Calculated properties

compound; symmetry; case; theory; result
Al2Ni2Si; P-3m1; -; r2SCAN meta-GGA; net moment 0.00 μB per atom
MgMn2O2P2Sr2; I-4m2; -; r2SCAN meta-GGA; energy of formation -1.69 eV per atom
MnRu2O6; P-31m; -; r2SCAN+U; net moment 0.11 μB per atom
Al2CrGe2Mo; C2; double counting: fixed, bands: pbesol, kelvin: 600; PBEsol+DMFT at 600 K with a fixed double counting, paramagnetic; "paramagnet's gap by DMFT 0.0 eV; mass enhancement by DMFT 2.30; electronic heat capacity coefficient γ by DMFT, per formula unit 35.0 mJ/(mol K²); paramagnet's largest lasting local moment along one axis by DMFT 1.47 μB; largest instantaneous local moment along one axis by DMFT 2.45 μB"
BeH4Li4Rh; P4mm; -; r2SCAN meta-GGA; volume 8.4 Å³ per atom
NaV(SO4)F2; Pccn; -; r2SCAN+U; energy of formation -2.33 eV per atom
ordered Ba1.5Sr0.5CuSe2; P-1; -; r2SCAN meta-GGA; energy above competing phases 56 meV/atom
Fe4NaSb12; P1; -; r2SCAN meta-GGA; volume 24.5 Å³ per atom
KNa2ScAl2V8Si14O46; P1; -; r2SCAN+U+rVV10; computed band gap 0.49 eV
fluorite-type strontium bromide; -; -; the relaxation of a second structure type (r2SCAN); "computed change of the functional's gap to the rutile form 0.27 eV; change of volume to the rutile form 16.2 %"
ordered FeGa1.5Al2.5; P21; -; r2SCAN meta-GGA; net moment 0.01 μB per atom
O5Ru2; Pbcm; -; r2SCAN meta-GGA; "shear modulus 99 GPa; Young's modulus 250 GPa"